First-principles data

When wurtzite AlN with Mg on 16.7% of the cation sites and Zr on 16.7% of the cation sites ((0001) film at -1% biaxial strain, one quasi-random Al32Mg8Zr8N48 cell, single domain) is calculated with r²SCAN (remark: the same calculation in r2SCAN+rVV10 missed its lab check), the substrate-clamped piezoelectric constant d33,f in the out-of-plane direction is 7.72 pm/V.

When wurtzite AlN with Mg on 8.33% of the cation sites and Hf on 8.33% of the cation sites ((0001) film at +1% biaxial strain, one quasi-random Al40Mg4Hf4N48 cell, single domain) is calculated with r²SCAN+rVV10 (remark: this method missed its lab check), the substrate-clamped piezoelectric constant d33,f in the out-of-plane direction is 7.82 pm/V.

When polar orthorhombic (Pca21) ZrO2 with Ba on 3.12% of the cation sites and compensating vacancies on 1.56% of the O sites ((001) film at +3% biaxial strain, one quasi-random Zr31BaO63 cell, single domain, axis 1 the long one and 3 along the polarization as counted from fluorite) is calculated with r²SCAN+rVV10 (remark: not checked against measurements), the substrate-clamped piezoelectric constant d33,f in the out-of-plane direction is -8.67 pm/V.

We ran r²SCAN+rVV10 on wurtzite AlN with 8.33% Gd on the cation sublattice (film orientation (0001), -3% biaxial strain, single quasi-random Al₄₄Gd₄N₄₈ supercell, mono-domain) (remark: this method missed its lab check) and found that its substrate-clamped piezoelectric constant d33,f in the out-of-plane direction is 2.58 pm/V.

We ran r²SCAN+rVV10 on the polar Pca2₁ phase of HfO₂ with 3.12 cat.% Be and compensating vacancies on 1.56% of O sites ((001) film, -2% biaxial strain, Hf₃₁BeO₆₃ SQS cell, single domain, axis 1 = long axis, axis 3 ∥ P (fluorite reference)) (remark: not checked against measurements) and found that its substrate-clamped piezoelectric constant d33,f in the out-of-plane direction is -2.62 pm/V.

When ZrO₂ in the polar orthorhombic Pca2_1 structure with Gd replacing 6.25% and Ga replacing 6.25% of the cations, charge-balanced by vacancies on 3.12% of the O sites (zero stress, single Zr₂₈Gd₂Ga₂O₆₂ SQS, single domain, axis 1 ∥ long axis, axis 3 ∥ P (fluorite reference)) is calculated with r²SCAN+rVV10 (remark: not checked against measurements; functionals disagree widely), the effective piezoelectric coefficient d33,f of a clamped film along c is -0.07 pm/V.

When wurtzite AlN with Zn on 8.33% of the cation sites and Hf on 8.33% of the cation sites ((0001) film at -2% biaxial strain, one quasi-random Al40Zn4Hf4N48 cell, single domain) is calculated with r²SCAN+rVV10 (remark: this method missed its lab check), the substrate-clamped piezoelectric constant d33,f in the out-of-plane direction is 3.72 pm/V.

When wurtzite AlN with Mg on 8.33% of the cation sites and Si on 8.33% of the cation sites ((0001) film at -3% biaxial strain, one quasi-random Al40Mg4Si4N48 cell, single domain) is calculated with r²SCAN+rVV10 (remark: this method missed its lab check), the substrate-clamped piezoelectric constant d33,f in the out-of-plane direction is 2.19 pm/V.

When Ca-Zr co-doped wurtzite AlN with 16.7% Ca and 16.7% Zr on the cation sites (film orientation (0001), -2% biaxial strain, single quasi-random Al₃₂Ca₈Zr₈N₄₈ supercell, mono-domain) is calculated with r²SCAN (remark: the same calculation in r2SCAN+rVV10 missed its lab check), the substrate-clamped piezoelectric constant d33,f in the out-of-plane direction is 4.89 pm/V.

We ran GGA-PBEsol on wurtzite GaN with 16.7% B on the cation sublattice (film orientation (0001), -3% biaxial strain, single quasi-random Ga₄₀B₈N₄₈ supercell, mono-domain) (remark: the same calculation in r2SCAN+rVV10 missed its lab check) and found that its substrate-clamped piezoelectric constant d33,f in the out-of-plane direction is -0.50 pm/V.

When the polar Pca2₁ phase of ZrO₂ with 6.25 cat.% Ga and compensating vacancies on 1.56% of O sites ((111) film, 0% biaxial strain, Zr₃₀Ga₂O₆₃ SQS cell, single domain, axis 1 = long axis, axis 3 ∥ P (fluorite reference)) is calculated with LDA (remark: not checked against measurements), the substrate-clamped piezoelectric constant d33,f in the out-of-plane direction is -2.06 pm/V.

When wurtzite AlN with 16.7% In on the cation sublattice (film orientation (0001), +2% biaxial strain, single quasi-random Al₄₀In₈N₄₈ supercell, mono-domain) is calculated with GGA-PBEsol (remark: the same calculation in r2SCAN+rVV10 missed its lab check), the substrate-clamped piezoelectric constant d33,f in the out-of-plane direction is 6.18 pm/V.

We ran GGA-PBEsol on wurtzite Al₀.₇₅Sc₀.₂₅N with 16.7% La on the cation sublattice (film orientation (0001), -2% biaxial strain, single quasi-random Al₂₈Sc₁₂La₈N₄₈ supercell, mono-domain) (remark: the same calculation in r2SCAN+rVV10 missed its lab check) and found that its substrate-clamped piezoelectric constant d33,f in the out-of-plane direction is 6.73 pm/V.

When the polar Pca2₁ phase of ZrO₂ with 3.12 cat.% Sr and compensating vacancies on 1.56% of O sites ((111) film, +3% biaxial strain, Zr₃₁SrO₆₃ SQS cell, single domain, axis 1 = long axis, axis 3 ∥ P (fluorite reference)) is calculated with LDA (remark: not checked against measurements), the substrate-clamped piezoelectric constant d33,f in the out-of-plane direction is 12.22 pm/V.

We ran GGA-PBEsol on the polar Pca2₁ phase of ZrO₂ with 6.25 cat.% Gd and compensating vacancies on 1.56% of O sites ((111) film, -1% biaxial strain, Zr₃₀Gd₂O₆₃ SQS cell, single domain, axis 1 = long axis, axis 3 ∥ P (fluorite reference)) (remark: not checked against measurements; functionals disagree widely) and found that its substrate-clamped piezoelectric constant d33,f in the out-of-plane direction is -1.83 pm/V.

We ran LDA on the polar Pca2₁ phase of Hf₀.₅Zr₀.₅O₂ with 6.25 cat.% Al and compensating vacancies on 1.56% of O sites ((001) film, 0% biaxial strain, Hf₁₅Zr₁₅Al₂O₆₃ SQS cell, single domain, axis 1 = long axis, axis 3 ∥ P (fluorite reference)) (remark: not checked against measurements) and found that its substrate-clamped piezoelectric constant d33,f in the out-of-plane direction is -3.29 pm/V.

When wurtzite AlN with 16.7% B on the cation sublattice (film orientation (0001), -3% biaxial strain, single quasi-random Al₄₀B₈N₄₈ supercell, mono-domain) is calculated with r²SCAN (remark: the same calculation in r2SCAN+rVV10 missed its lab check; linear only in small strains; functionals disagree widely), the substrate-clamped piezoelectric constant d33,f in the out-of-plane direction is -0.52 pm/V.

We ran LDA on the polar Pca2₁ phase of Hf₀.₅Zr₀.₅O₂ with 6.25 cat.% Ca and compensating vacancies on 3.12% of O sites ((001) film, +2% biaxial strain, Hf₁₅Zr₁₅Ca₂O₆₂ SQS cell, single domain, axis 1 = long axis, axis 3 ∥ P (fluorite reference)) (remark: not checked against measurements) and found that its substrate-clamped piezoelectric constant d33,f in the out-of-plane direction is -5.25 pm/V.

We ran r²SCAN on wurtzite AlN with 8.33% B on the cation sublattice (film orientation (0001), +2% biaxial strain, single quasi-random Al₄₄B₄N₄₈ supercell, mono-domain) (remark: the same calculation in r2SCAN+rVV10 missed its lab check) and found that its substrate-clamped piezoelectric constant d33,f in the out-of-plane direction is 5.38 pm/V.

We ran LDA on the polar Pca2₁ phase of HfO₂ with 3.12 cat.% Ca and compensating vacancies on 1.56% of O sites ((111) film, -3% biaxial strain, Hf₃₁CaO₆₃ SQS cell, single domain, axis 1 = long axis, axis 3 ∥ P (fluorite reference)) (remark: not checked against measurements) and found that its substrate-clamped piezoelectric constant d33,f in the out-of-plane direction is -3.69 pm/V.

We ran r²SCAN on Ce-substituted Pca2₁ HfO₂, 6.25% of cation sites ((001) film, +1% biaxial strain, Hf₃₀Ce₂O₆₄ SQS cell, single domain, axis 1 = long axis, axis 3 ∥ P (fluorite reference)) (remark: not checked against measurements) and found that its substrate-clamped piezoelectric constant d33,f in the out-of-plane direction is -4.48 pm/V.

We ran r²SCAN on Mg-Hf co-doped wurtzite GaN with 8.33% Mg and 8.33% Hf on the cation sites (film orientation (0001), +2% biaxial strain, single quasi-random Ga₄₀Mg₄Hf₄N₄₈ supercell, mono-domain) (remark: the same calculation in r2SCAN+rVV10 missed its lab check) and found that its substrate-clamped piezoelectric constant d33,f in the out-of-plane direction is 5.34 pm/V.

When wurtzite Al₀.₆₇Sc₀.₃₃N with 8.33% Y on the cation sublattice (film orientation (0001), +1% biaxial strain, single quasi-random Al₂₈Sc₁₆Y₄N₄₈ supercell, mono-domain) is calculated with LDA (remark: the same calculation in r2SCAN+rVV10 missed its lab check), the substrate-clamped piezoelectric constant d33,f in the out-of-plane direction is 21.79 pm/V.

We ran r²SCAN on wurtzite ZnO with 50% Mg on the cation sublattice (film orientation (0001), +2% biaxial strain, single quasi-random Zn₂₄Mg₂₄O₄₈ supercell, mono-domain) (remark: the same calculation in r2SCAN+rVV10 missed its lab check) and found that its substrate-clamped piezoelectric constant d33,f in the out-of-plane direction is 15.24 pm/V.